DFT results

Calculations on Ba6Se3SCl2 (C2/m) with r²SCAN+rVV10 yield an electrons per atom (filled shells, Cl 3p) of 5.8 and a band centre from the Fermi level (filled shells, Cl 3p) of -6.75 eV.